Relaxed structures from a DFT study of In on Zn's site next to interstitial H in ZnSe (F-43m)

They can include metastable forms, forms that only their symmetry keeps from distorting, and reference structures, such as a clean host or a free molecule. Many lattices were held, and may come from another functional. Learned potentials proposed many of the starting structures, and made any amorphous part.

A supercell with the defect (1 H, 1 In, 108 Se and 107 Zn atoms), relaxed in r2SCAN:
217
Lattice="0 16.9995 0 -16.9995 0 0 0 0 16.9995" pbc="T T T"
Zn -11.336 0.002 0.004
Zn -5.771 0.068 0.045
Zn -14.164 2.836 0.009
Zn -8.528 2.858 0.007
Zn -2.839 2.852 0.007
Zn -16.997 5.664 0.004
Zn -11.326 5.674 0.006
Zn -5.673 5.667 0.002
Zn -14.142 8.471 0.007
Zn -8.484 8.515 0.004
Zn -16.932 11.228 0.045
Zn -11.333 11.327 0.002
Zn -5.623 11.377 0.001
Zn -14.148 14.161 0.007
Se -4.157 12.842 1.324
Se -15.581 1.419 1.409
Se -9.922 1.42 1.422
Se -4.258 1.42 1.425
Se -12.743 4.256 1.42
Se -7.089 4.254 1.421
Se -1.417 4.254 1.426
Se -15.58 7.078 1.422
Se -9.905 7.095 1.418
Se -4.251 7.08 1.418
Se -12.746 9.911 1.422
Se -7.055 9.944 1.404
Se -1.419 9.891 1.436
Se -15.579 12.741 1.425
Se -9.919 12.748 1.418
Se -12.746 15.582 1.426
Se -7.108 15.581 1.435
Se -1.305 15.694 1.674
Zn -14.166 0.01 2.829
Zn -16.989 2.833 2.829
Zn -11.334 2.839 2.84
Zn -5.675 2.842 2.843
Zn -14.16 5.665 2.84
Zn -8.498 5.676 2.838
Zn -2.837 5.666 2.84
Zn -11.323 8.501 2.838
Zn -5.659 8.512 2.827
Zn -14.158 11.324 2.843
Zn -8.487 11.34 2.827
Zn -2.834 11.377 2.79
Zn -11.333 14.163 2.84
Zn -5.623 14.165 2.79
Zn -8.518 0.004 2.851
Zn -2.88 0.068 2.939
Zn -16.995 8.481 2.851
Zn -16.931 14.119 2.939
Se -7.077 7.096 4.244
Se -9.903 9.922 4.244
Se -4.237 9.944 4.223
Se -7.055 12.762 4.223
Se -12.747 1.42 4.253
Se -7.089 1.419 4.256
Se -1.407 1.459 4.294
Se -15.579 4.252 4.253
Se -9.914 4.256 4.25
Se -4.255 4.254 4.257
Se -12.743 7.086 4.251
Se -1.419 7.077 4.259
Se -15.58 9.911 4.256
Se -12.745 12.744 4.257
Se -1.419 12.731 4.276
Se -15.54 15.593 4.294
Se -9.923 15.58 4.259
Se -4.268 15.58 4.275
Zn -16.996 0.004 5.681
Zn -11.335 0.003 5.673
Zn -5.684 0.003 5.684
Zn -14.163 2.837 5.67
Zn -8.502 2.84 5.671
Zn -2.839 2.858 5.693
Zn -16.996 5.664 5.673
Zn -11.333 5.667 5.667
Zn -5.67 5.676 5.662
Zn -14.159 8.497 5.671
Zn -8.496 8.503 5.665
Zn -2.836 8.515 5.651
Zn -16.997 11.315 5.684
Zn -11.324 11.33 5.662
Zn -5.66 11.339 5.652
Zn -14.142 14.16 5.693
Zn -8.484 14.163 5.651
Zn -2.833 14.167 5.679
Se -15.578 1.422 7.093
Se -9.917 1.423 7.085
Se -4.255 1.42 7.088
Se -12.747 4.252 7.084
Se -7.083 4.257 7.081
Se -1.413 4.26 7.097
Se -15.577 7.082 7.085
Se -9.912 7.087 7.079
Se -4.25 7.095 7.071
Se -12.743 9.916 7.081
Se -7.077 9.923 7.07
Se -1.419 9.906 7.09
Se -15.58 12.745 7.089
Se -9.905 12.749 7.071
Se -4.252 12.748 7.086
Se -12.739 15.587 7.097
Se -7.093 15.58 7.09
Se -1.415 15.584 7.09
Zn -14.167 0 8.506
Zn -8.506 0.004 8.502
Zn -2.835 0.002 8.504
Zn -11.335 2.834 8.502
Zn -5.673 2.838 8.501
Zn 0 2.832 8.506
Zn -14.166 5.664 8.502
Zn -8.502 5.67 8.498
Zn -2.841 5.674 8.493
Zn -16.996 8.494 8.502
Zn -11.329 8.497 8.498
Zn -5.672 8.502 8.491
Zn -14.161 11.326 8.501
Zn -8.498 11.328 8.491
Zn -2.836 11.327 8.5
Zn -16.998 14.165 8.504
Zn -11.325 14.158 8.493
Zn -5.673 14.164 8.5
Se -12.753 1.419 9.919
Se -7.087 1.421 9.914
Se -1.42 1.42 9.916
Se -15.58 4.247 9.919
Se -9.917 4.252 9.914
Se -4.253 4.256 9.91
Se -12.747 7.082 9.914
Se -7.083 7.085 9.909
Se -1.413 7.07 9.906
Se -15.579 9.912 9.914
Se -9.914 9.916 9.909
Se -4.255 9.911 9.912
Se -12.743 12.746 9.91
Se -7.089 12.745 9.913
Se -1.417 12.741 9.913
Se -15.579 15.58 9.916
Se -9.929 15.587 9.906
Se -4.259 15.582 9.913
Zn -11.339 0 11.332
Zn -5.662 0.012 11.333
Zn -14.174 2.825 11.343
Zn -8.503 2.835 11.33
Zn -2.844 2.837 11.33
Zn -11.337 5.662 11.332
Zn -5.671 5.663 11.329
Zn 0 5.661 11.331
Zn -14.164 8.497 11.33
Zn -8.503 8.497 11.325
Zn -2.842 8.472 11.308
Zn -16.988 11.337 11.333
Zn -11.336 11.328 11.329
Zn -5.674 11.325 11.327
Zn -14.162 14.155 11.33
Zn -8.527 14.158 11.308
Zn -2.841 14.158 11.315
Zn -0.003 16.996 11.325
Se -9.925 1.422 12.745
Se -4.241 1.418 12.748
Se -12.753 4.246 12.746
Se -7.087 4.252 12.746
Se -1.419 4.25 12.747
Se -15.578 7.074 12.745
Se -9.918 7.082 12.744
Se -4.255 7.078 12.747
Se -12.747 9.912 12.746
Se -7.089 9.911 12.747
Se -1.406 9.873 12.707
Se -9.921 12.745 12.747
Se -4.259 12.741 12.746
Se -15.582 12.758 12.749
Se -12.749 15.58 12.747
Se -7.127 15.593 12.707
Se -1.427 15.572 12.719
Se -15.591 1.409 12.757
Zn -2.88 11.227 14.098
Zn -5.773 14.12 14.098
Zn -8.515 0.004 14.164
Zn -11.341 2.834 14.166
Zn -5.662 2.833 14.153
Zn -0.003 2.84 14.171
Zn -14.165 5.659 14.166
Zn -8.505 5.665 14.163
Zn -2.838 5.661 14.164
Zn -16.996 8.484 14.163
Zn -11.334 8.495 14.163
Zn -5.684 8.484 14.162
Zn -14.167 11.337 14.153
Zn -8.515 11.315 14.162
Zn -11.338 14.162 14.164
Zn -0.025 14.19 14.193
Zn -14.16 16.996 14.171
Zn -2.809 16.975 14.193
Se -1.306 12.493 15.472
Se -4.505 15.694 15.473
Se -12.749 1.42 15.585
Se -1.427 1.448 15.594
Se -7.126 1.46 15.572
Se -15.58 4.25 15.586
Se -9.93 4.26 15.579
Se -4.259 4.253 15.584
Se -12.739 7.07 15.579
Se -7.093 7.077 15.585
Se -1.415 7.076 15.581
Se -15.539 9.873 15.573
Se -9.923 9.906 15.585
Se -4.268 9.891 15.585
Se -12.746 12.74 15.583
Se -7.108 12.731 15.585
H -1.474 15.525 15.642
Se -15.551 15.572 15.594
Se -9.923 15.585 15.581
In -2.519 14.48 16.688
Zn -2.83 8.487 16.997
Zn -8.512 14.17 16.997
Zn -0.023 16.976 16.979
